First-principles data

formula, space group, method, theoretical minimum direct energy gap [eV], quasiparticle renormalization factor Z at the VBM, Z factor at the conduction band edge, theoretical band gap with SOC [eV], "theoretical direct gap E_g,dir with spin-orbit coupling included [eV]"
MgHfO3, R3c, GW (G0W0 from r2SCAN), 7.69, 0.79, 0.84, 7.65, 7.65